Formula & System & Method & Remark & (+1/0) charge transition level above the VBM of amorphous In2O3 [eV] \\
\hline
Fe-on-In substitutional defect near the amorphous HfO2/amorphous In2O3 heterointerface & 3.0 Å into the amorphous In2O3 from interface 1 & TASK & one site in one model; a metastable level in HSE06; the glass itself may hold the carrier & 0.89 \\